DFT results

## cubic BiWO3 in Pm-3m, cubic
DFT (r2SCAN) results
RMS Fermi velocity vF,rms: 4.26 10⁵ m/s